Within HSE06//r2SCAN+rVV10, the removal of one surface atom as GeH3(g) on H-saturated Ge(110) (one H bonded to each top Ge atom) after 8.8 H per nm² has been adsorbed (surface unit cell of 1.36 nm²) (remark: not checked against measurements; a rebuilt layer, which a real surface needn't reach; an upper bound) is found to have an energy cost of removal at the easiest site found, with any ligands abstracted from the surface of 2.43 eV.
The removal of one surface atom as SiBr4(g) on initially bare β-Si3N4(10-10), after replacing 2.3 N per nm² by 3 Br each (1.32 nm² cell) was studied in HSE06//r2SCAN+rVV10 (remark: not checked against measurements; a rebuilt layer, which a real surface needn't reach; an upper bound), where its energy cost of removal at the easiest site found, with any ligands abstracted from the surface equals 5.83 eV.
The removal of one surface atom as H2O(g) on SrO-terminated tetragonal SrTiO3(001), hydroxylated and reconstructed, with bridging OH (two Sr each) and lattice OH, plus 6.6 adsorbed HF per nm² (surface unit cell of 1.21 nm²) was studied in rev-vdW-DF2//r2SCAN+rVV10 (remark: not checked against measurements; a rebuilt layer, which a real surface needn't reach; an upper bound), where its energy cost of removal at the easiest site found, with any ligands abstracted from the surface equals 0.79 eV.
Within r2SCAN+rVV10, the removal of one surface atom as SiBr(g) on initially bare Si(111), with adatoms and rest atoms (2×2), after adsorbing 3.9 Br per nm² (1.53 nm² cell) (remark: not checked against measurements; an upper bound) is found to have an energy cost of removal at the easiest site found, with any ligands abstracted from the surface of 4.40 eV.